r²SCAN predicts that Al-vacancy-assisted migration of Al-site Ti in cubic aluminium arsenide (path: the lowest for long-range travel, charge -2) (remark: it may have changed its form; not checked against measurements) has a migration barrier at +2% biaxial strain in the (001) plane in the most favourable orientation of 1.600 eV.